First-principles data

formula & functional & result \\
\hline
AlGaAs$_{2}$(100) [zincblende (110)]/Ba$_{2}$ZnAs$_{2}$(010) stack & r²SCAN+rVV10 & work of separation 0.58 J/m²; shortest distance across 2.56 Å; interface dipole 1.68 eV \\
AlGaN$_{2}$(010) [wurtzite (10-10)]/Ba$_{4}$As$_{2}$O(001) stack & r²SCAN+rVV10 & work of separation 1.65 J/m²; shortest distance across 2.48 Å; interface dipole 1.97 eV \\
ruthenium dioxide (101)/Cr$_{3}$C(010) stack & r²SCAN+rVV10 & work of separation 5.75 J/m²; shortest distance across 1.86 Å; contact potential 0.61 eV \\
SrCaGe(100)/magnesium telluride (10-10) stack & r²SCAN+rVV10 & work of separation 0.84 J/m²; shortest distance across 2.63 Å; interface dipole -1.94 eV \\